The 151Eu Mössbauer spectrum of EuNpO₄(OH)·H₂O [P1̄] was studied in r2SCAN, where its δ_IS (Eu, rel. to EuF₃) equals -1.1 mm/s. The 151Eu Mössbauer spectrum of CaEuAu2Ge2 [Imm2] was studied in r2SCAN, where its δ_IS (Eu, rel. to EuF₃) equals -9.1 mm/s, its nuclear quadrupole coupling constant of europium equals 3.68 mm/s, its principal EFG component V_zz at the Eu site equals 2.93 ×10²¹ V/m² and its asymmetry parameter η of the Eu EFG tensor equals 0.02. The 151Eu Mössbauer spectrum of EuAu2 [Imma] was studied in r2SCAN, where its δ_IS (Eu, rel. to EuF₃) equals -8.5 mm/s, its nuclear quadrupole coupling constant of europium equals 3.83 mm/s, its principal EFG component V_zz at the Eu site equals 3.05 ×10²¹ V/m² and its asymmetry parameter η of the Eu EFG tensor equals 0.67. The 151Eu Mössbauer spectrum of Eu(SeO₃)Cl [Pnma] was studied in r2SCAN, where its δ_IS (Eu, rel. to EuF₃) equals 1.1 mm/s. Within r2SCAN, the 151Eu Mössbauer spectrum of Eu₂SnO₄ [Pbam] is found to have a δ_IS (Eu, rel. to EuF₃) of -9.6 mm/s, a nuclear quadrupole coupling constant of europium of -21.95 mm/s, a principal EFG component V_zz at the Eu site of -17.5 ×10²¹ V/m² and an asymmetry parameter η of the Eu EFG tensor of 0.04. The 151Eu Mössbauer spectrum of Eu₂Re₆S₁₁ [R3̄c] was studied in r2SCAN, where its δ_IS (Eu, rel. to EuF₃) equals -13.5 mm/s, its nuclear quadrupole coupling constant of europium equals -11.47 mm/s, its principal EFG component V_zz at the Eu site equals -9.12 ×10²¹ V/m² and its asymmetry parameter η of the Eu EFG tensor equals 0.00. Within r2SCAN, the 151Eu Mössbauer spectrum of EuPd2Cu3 [P6/mmm] is found to have a δ_IS (Eu, rel. to EuF₃) of -5.0 mm/s, a nuclear quadrupole coupling constant of europium of 15.05 mm/s, a principal EFG component V_zz at the Eu site of 12.0 ×10²¹ V/m² and an asymmetry parameter η of the Eu EFG tensor of 0.00. Within r2SCAN, the 151Eu Mössbauer spectrum of Cs3EuSb2O6 [P-3m1] is found to have a δ_IS (Eu, rel. to EuF₃) of 0.0 mm/s. The 151Eu Mössbauer spectrum of Eu₂NbVO₆ [P2₁/c] was studied in r2SCAN, where its δ_IS (Eu, rel. to EuF₃) equals -9.2 mm/s, its nuclear quadrupole coupling constant of europium equals -11.48 mm/s, its principal EFG component V_zz at the Eu site equals -9.14 ×10²¹ V/m² and its asymmetry parameter η of the Eu EFG tensor equals 0.33. The 151Eu Mössbauer spectrum of EuAlB3O7 [Cmme] was studied in r2SCAN, where its δ_IS (Eu, rel. to EuF₃) equals -14.7 mm/s, its nuclear quadrupole coupling constant of europium equals 26.61 mm/s, its principal EFG component V_zz at the Eu site equals 21.2 ×10²¹ V/m² and its asymmetry parameter η of the Eu EFG tensor equals 0.54. The 151Eu Mössbauer spectrum of CaEu(CN₂)Cl₂ [Cm] was studied in r2SCAN, where its δ_IS (Eu, rel. to EuF₃) equals -13.2 mm/s, its nuclear quadrupole coupling constant of europium equals 5.40 mm/s, its principal EFG component V_zz at the Eu site equals 4.29 ×10²¹ V/m² and its asymmetry parameter η of the Eu EFG tensor equals 0.04. The 151Eu Mössbauer spectrum of EuAgTiO4 [Pbcm] was studied in r2SCAN, where its δ_IS (Eu, rel. to EuF₃) equals 1.0 mm/s. The 151Eu Mössbauer spectrum of Pb₂EuI₆ [R3̄m] was studied in r2SCAN+rVV10, where its δ_IS (Eu, rel. to EuF₃) equals -13.1 mm/s, its nuclear quadrupole coupling constant of europium equals 0.77 mm/s, its principal EFG component V_zz at the Eu site equals 0.61 ×10²¹ V/m² and its asymmetry parameter η of the Eu EFG tensor equals 0.00. Within r2SCAN, the 151Eu Mössbauer spectrum of CaEu₂Al₂Ge₄ [C2/m] is found to have a δ_IS (Eu, rel. to EuF₃) of -9.3 mm/s, a nuclear quadrupole coupling constant of europium of -6.85 mm/s, a principal EFG component V_zz at the Eu site of -5.45 ×10²¹ V/m² and an asymmetry parameter η of the Eu EFG tensor of 0.67. Within r2SCAN+rVV10, the 151Eu Mössbauer spectrum of C₉H₁₀EuN₃O₉ [P1̄] is found to have a δ_IS (Eu, rel. to EuF₃) of 1.5 mm/s. Within r2SCAN, the 151Eu Mössbauer spectrum of Eu₂Mo₃O₁₂ [C2/c] is found to have a δ_IS (Eu, rel. to EuF₃) of 1.3 mm/s.